Calculated properties

FE Hf0.5Zr0.5O2(111) (Pca2_1) between (111)-oriented iridium plates with no voltage across them (6 cation planes thick, ordered alloy, fcc Ir strained to fit the film, abrupt single-domain model, polarization counted from cubic fluorite, with 1/2 F added for each outermost cation at its top interface, polarized away from the top interface, planes counted from the interface that the polarization points away from) was studied in r2SCAN+rVV10 (remark: not checked against measurements), where its out-of-plane polar cation-anion offset in cation plane 1 equals 0.38 Å, its out-of-plane polar cation-anion offset in cation plane 2 equals 0.16 Å, its out-of-plane polar cation-anion offset in cation plane 3 equals 0.16 Å, its out-of-plane polar cation-anion offset in cation plane 4 equals 0.17 Å, its out-of-plane polar cation-anion offset in cation plane 5 equals 0.16 Å and its out-of-plane polar cation-anion offset in cation plane 6 equals 0.22 Å. Within r2SCAN+rVV10, a shorted capacitor of polar (Pca21) Hf0.5Zr0.5O2 (001) between N-ended TiN(111) electrodes (8 cation planes thick, ordered alloy, rock-salt TiN strained to fit the film, abrupt single-domain model, polarization counted from cubic fluorite, with 1/2 O added and 1/2 H added for each outermost cation at its top interface, polarized away from the top interface, planes counted from the interface that the polarization points away from) (remark: not checked against measurements; an electrode reconstructed) is found to have an out-of-plane polar cation-anion offset in cation plane 1 of 0.16 Å, an out-of-plane polar cation-anion offset in cation plane 2 of 0.36 Å, an out-of-plane polar cation-anion offset in cation plane 3 of 0.32 Å, an out-of-plane polar cation-anion offset in cation plane 4 of 0.33 Å, an out-of-plane polar cation-anion offset in cation plane 5 of 0.34 Å and an out-of-plane polar cation-anion offset in cation plane 6 of 0.36 Å. Within r2SCAN+rVV10, a short-circuited RuO2(101)/AlN(0001)/RuO2(101) capacitor with a wurtzite film and O-terminated electrodes (8 cation planes thick, rutile RuO2 strained to fit the film, single domain, polarized from bottom to top, with one N moved from the film's outermost layer into the electrode at the top interface, one per 50 Å², neutral cell, planes counted from the interface that the polarization points away from) (remark: not checked against measurements; an electrode reconstructed) is found to have an out-of-plane polar cation-anion offset in cation plane 1 of 1.12 Å, an out-of-plane polar cation-anion offset in cation plane 2 of 0.55 Å, an out-of-plane polar cation-anion offset in cation plane 3 of 0.56 Å, an out-of-plane polar cation-anion offset in cation plane 4 of 0.56 Å, an out-of-plane polar cation-anion offset in cation plane 5 of 0.56 Å and an out-of-plane polar cation-anion offset in cation plane 6 of 0.56 Å. Within r2SCAN+rVV10, wurtzite AlN(0001) sandwiched between short-circuited Ru(0001) electrodes (8 cation planes thick, hcp Ru strained to fit the film, abrupt single-domain model, with 1 N added for each outermost cation at its top interface, polarized away from the top interface, planes counted from the interface that the polarization points away from) (remark: not checked against measurements) is found to have an out-of-plane polar cation-anion offset in cation plane 1 of 0.51 Å, an out-of-plane polar cation-anion offset in cation plane 2 of 0.57 Å, an out-of-plane polar cation-anion offset in cation plane 3 of 0.58 Å, an out-of-plane polar cation-anion offset in cation plane 4 of 0.58 Å, an out-of-plane polar cation-anion offset in cation plane 5 of 0.58 Å and an out-of-plane polar cation-anion offset in cation plane 6 of 0.59 Å. Within r2SCAN+rVV10, a short-circuited Cr(001)/PbTiO3(001)/Cr(001) capacitor with a tetragonal P4mm film (16 cation planes thick, ending in TiO2 below and PbO above, bcc Cr strained to fit the film, abrupt single-domain model, polarized away from the top interface, planes counted from the interface that the polarization points away from) (remark: not checked against measurements) is found to have an out-of-plane polar cation-anion offset in cation plane 1 of 0.58 Å, an out-of-plane polar cation-anion offset in cation plane 2 of 0.37 Å, an out-of-plane polar cation-anion offset in cation plane 3 of 0.52 Å, an out-of-plane polar cation-anion offset in cation plane 4 of 0.36 Å, an out-of-plane polar cation-anion offset in cation plane 5 of 0.48 Å and an out-of-plane polar cation-anion offset in cation plane 6 of 0.34 Å. a shorted capacitor of wurtzite Al0.67Sc0.33N (0001) on W(110) and under Al(111) (8 cation planes thick, ordered alloy with zigzag chains of the rarer cation, bcc W and fcc Al strained to fit the film, abrupt single-domain model, polarized away from the top interface, planes counted from the interface that the polarization points away from) was studied in r2SCAN+rVV10 (remark: not checked against measurements; an electrode reconstructed), where its out-of-plane polar cation-anion offset in cation plane 1 equals 0.50 Å, its out-of-plane polar cation-anion offset in cation plane 2 equals 0.53 Å, its out-of-plane polar cation-anion offset in cation plane 3 equals 0.53 Å, its out-of-plane polar cation-anion offset in cation plane 4 equals 0.52 Å, its out-of-plane polar cation-anion offset in cation plane 5 equals 0.52 Å and its out-of-plane polar cation-anion offset in cation plane 6 equals 0.52 Å. Within r2SCAN+rVV10, a capacitor stack at 0 V (film: wurtzite Al0.86Sc0.14N (0001), both electrodes: N-terminated WN (0001)) (8 cation monolayers (ML), ordered zigzag-chain arrangement of the rarer cation, NiAs-type WN lattice-matched to the film by strain, ideal abrupt interfaces, one domain, counting starts at the interface at the tail of P) (remark: not checked against measurements; an electrode reconstructed) is found to have an out-of-plane polar cation-anion offset in cation plane 1 of 0.40 Å, an out-of-plane polar cation-anion offset in cation plane 2 of 0.55 Å, an out-of-plane polar cation-anion offset in cation plane 3 of 0.56 Å, an out-of-plane polar cation-anion offset in cation plane 4 of 0.56 Å, an out-of-plane polar cation-anion offset in cation plane 5 of 0.56 Å and an out-of-plane polar cation-anion offset in cation plane 6 of 0.56 Å. Within r2SCAN+rVV10, a shorted capacitor of wurtzite Al0.67Sc0.33N (0001) between Ti-ended TiN(111) electrodes (8 cation planes thick, ordered alloy with zigzag chains of the rarer cation, rock-salt TiN strained to fit the film, abrupt single-domain model, polarized from bottom to top, with one N vacancy in the layer of cation plane 4 from the bottom, one per 55 Å², neutral cell, planes counted from the interface that the polarization points away from) (remark: not checked against measurements; the electrode is strained by up to 5.6%) is found to have an out-of-plane polar cation-anion offset in cation plane 1 of 0.58 Å, an out-of-plane polar cation-anion offset in cation plane 2 of 0.47 Å, an out-of-plane polar cation-anion offset in cation plane 3 of 0.46 Å, an out-of-plane polar cation-anion offset in cation plane 4 of 0.53 Å, an out-of-plane polar cation-anion offset in cation plane 5 of 0.57 Å and an out-of-plane polar cation-anion offset in cation plane 6 of 0.57 Å. Within r2SCAN+rVV10, an orthorhombic (Pca2_1) Hf0.5Zr0.5O2(111) ferroelectric capacitor with Ru(0001) electrodes at zero bias (6 cation planes thick, ordered alloy, hcp Ru strained to fit the film, abrupt single-domain model, polarization counted from cubic fluorite, with Zn in place of all the outermost cations and 1 O removed for each outermost cation at its top interface, polarized toward the top interface, planes counted from the interface that the polarization points away from) (remark: not checked against measurements) is found to have an out-of-plane polar cation-anion offset in cation plane 1 of 0.19 Å, an out-of-plane polar cation-anion offset in cation plane 2 of 0.21 Å, an out-of-plane polar cation-anion offset in cation plane 3 of 0.21 Å, an out-of-plane polar cation-anion offset in cation plane 4 of 0.21 Å and an out-of-plane polar cation-anion offset in cation plane 5 of 0.20 Å. Within r2SCAN+rVV10, an orthorhombic (Pca2_1) HfO2(001) ferroelectric capacitor with Mo(110) electrodes at zero bias (8 cation planes thick, bcc Mo strained to fit the film, abrupt single-domain model, polarization counted from cubic fluorite, with 1 O added for each outermost cation at its top interface, polarized away from the top interface, planes counted from the interface that the polarization points away from) (remark: not checked against measurements) is found to have an out-of-plane polar cation-anion offset in cation plane 1 of 0.31 Å, an out-of-plane polar cation-anion offset in cation plane 2 of 0.28 Å, an out-of-plane polar cation-anion offset in cation plane 3 of 0.29 Å, an out-of-plane polar cation-anion offset in cation plane 4 of 0.29 Å, an out-of-plane polar cation-anion offset in cation plane 5 of 0.29 Å and an out-of-plane polar cation-anion offset in cation plane 6 of 0.29 Å. Within r2SCAN+rVV10, a capacitor stack at 0 V (film: wurtzite ZnO (0001), both electrodes: W-terminated WN (0001)) (8 cation planes thick, NiAs-type WN strained to fit the film, single domain, planes counted from the interface that the polarization points away from) (remark: not checked against measurements; an interface reacted) is found to have an out-of-plane polar cation-anion offset in cation plane 1 of 2.28 Å, an out-of-plane polar cation-anion offset in cation plane 2 of 0.60 Å, an out-of-plane polar cation-anion offset in cation plane 3 of 0.60 Å, an out-of-plane polar cation-anion offset in cation plane 4 of 0.59 Å, an out-of-plane polar cation-anion offset in cation plane 5 of 0.59 Å and an out-of-plane polar cation-anion offset in cation plane 6 of 0.58 Å. FE PbZr0.5Ti0.5O3 (tetragonal, P4mm, (001) orientation) contacted on both sides by TiC(001) electrodes shorted together (17 cation planes thick, ending in PbO, ordered alloy, rock-salt TiC strained to fit the film, abrupt single-domain model, planes counted from the interface that the polarization points away from) was studied in r2SCAN+rVV10 (remark: not checked against measurements; the electrode is strained by up to 7.7%), where its out-of-plane polar cation-anion offset in cation plane 1 equals 0.43 Å, its out-of-plane polar cation-anion offset in cation plane 2 equals 0.29 Å, its out-of-plane polar cation-anion offset in cation plane 3 equals 0.42 Å, its out-of-plane polar cation-anion offset in cation plane 4 equals 0.31 Å, its out-of-plane polar cation-anion offset in cation plane 5 equals 0.41 Å and its out-of-plane polar cation-anion offset in cation plane 6 equals 0.31 Å.